First-principles data

compound; space group; method; bulk modulus B [GPa]
Ho4Si2As3; P-3m1; DFT-r2SCAN; 88
Y2Ca5O8; Immm; DFT-r2SCAN; 110